First-principles data

monoclinic TiMo3(010) surface (space group P2_1/m, no. 11), 6.6 Å film
functional: DFT-PBEsol
surface energy: 2.95 J/m2